Calculated properties

compound  case  theory  remark  result
CH2OH(a) → CH2(a) + OH(a) on the ruthenium (0001) surface  -  harmonic transition-state theory on rev-vdW-DF2  this method missed its lab check on barriers  log10 of the forward rate constant in s⁻¹ (200 °C) 8.5; log10 of the forward rate constant in s⁻¹ (300 °C) 9.4; log10 of the forward rate constant in s⁻¹ (400 °C) 10.0; log10 of the backward rate constant in s⁻¹ (300 °C, per site at unit coverages) 0.2
boron-doped wurtzite Ga0.75Sc0.25N (8.33% of cation sites)  no applied stress, one quasirandom Ga32Sc12B4N48 supercell, single-domain homogeneous reversal by way of the h-BN-type structure  r2SCAN meta-GGA  -  spontaneous polarization (half the charge switched along c) 126.2 μC/cm²
scission of surface-bound O2 to 2 surface-bound O atoms on the Co/Si termination of CoSi2(110)  -  rev-vdW-DF2  not checked against measurements  reaction energy (each species adsorbed separately) -4.40 eV
a shorted capacitor of tetragonal (P4mm) PbZr0.5Ti0.5O3 (001) between Al(001) electrodes  17 cation planes thick, ending in PbO, ordered alloy, fcc Al strained to fit the film, abrupt single-domain model, planes counted from the interface that the polarization points away from  r2SCAN+rVV10  not checked against measurements; an electrode reconstructed  out-of-plane polar cation-anion offset in cation plane 1 0.57 Å; out-of-plane polar cation-anion offset in cation plane 2 0.32 Å; out-of-plane polar cation-anion offset in cation plane 3 0.45 Å; out-of-plane polar cation-anion offset in cation plane 4 0.34 Å; out-of-plane polar cation-anion offset in cation plane 5 0.45 Å; out-of-plane polar cation-anion offset in cation plane 6 0.34 Å
amorphous 3:1:2 indium-gallium-zinc oxide  O atom (bonded to 2 In and 1 Ga; 2.07 Å from the defect) at interstitial H (charge -1; as a hydroxyl; nearest metals Ga at 2.4 Å, In at 2.6 Å, Zn at 2.7 Å, In at 2.7 Å and In at 2.9 Å)  LAK on r2SCAN geometries  such values missed their lab check; a learned potential made the glass; metals trap two of the electrons, and in HSE06 such forms are almost never as stable as charge +1; includes a lasting rearrangement of the glass  quadrupole coupling C_Q of ¹⁷O 4.59 MHz
non-crystalline InGaZnO4  In atom (neighbours O at 2.04, 2.12, 2.12, 2.14 and 2.29 Å; nearest metal Zn at 2.97 Å; 4.86 Å from the defect) at an O vacancy (charge +1; the missing O was bonded to 3 In and 1 Ga; nearest metals In at 2.1 Å, In at 2.3 Å, Ga at 2.3 Å, In at 2.5 Å and Ga at 3.4 Å)  HSE06 on r2SCAN geometries  a learned potential made the glass; it may ionize in a larger cell; this form is never the stable one in HSE06  net s spin on the atom (in its PAW sphere) 0.008 electrons; net p spin on the atom (in its PAW sphere) 0.001 electrons; net d spin on the atom (in its PAW sphere) 0.000 electrons
breaking of the Si–N bond by aqueous HF in a Si(OSiH3)2(OH)-NHSiH3 cluster representing silicon oxynitride  extra explicit waters: 3, etchant: 1 M, mechanism: associative, path: alternative to the lowest found  r2SCAN-D4/SMD//B3LYP-D4  this method missed its lab check; ωB97M-V's Si-N barriers are far below those from measured etch rates  Gibbs energy barrier at 25 °C (largest rise from the reactants or any minimum reached first) 52.7 kJ/mol
clean m-WO3(001)  etch step CH3Cl(g) → CH3 (on 1 O) + Cl (on 1 W) (CH3Cl breaking its C-Cl bond), 1.08 nm^2 surface supercell  r2SCAN+rVV10  -  Bader charge of the reacting W atom at the transition state 3.13 e; Bader charge of the reacting O atom at the transition state -1.09 e; Bader charge of the reacting C atom at the transition state 0.17 e; Bader charge of the reacting Cl atom at the transition state -0.54 e